Simulation summary

crystal & space group & system & functional & remark & energy relative to the Cmmm structure [meV/atom] \\
\hline
AgAl & R-3m, No. 166 & starting model isostructural with CuPt & EAM (force field) & doubtful: it relaxed to a cell whose proportions differ from the given one's by over 8% & -26.73 \\
titanium monosilicide & P6_3/mmc, No. 194 & - & GGA-PBE & doubtful: it includes the strain energy of another functional's geometry & 455.5 \\
MnFe3 & P4/mmm & - & rSCAN & doubtful: it includes the strain energy of another functional's geometry & -455.4 \\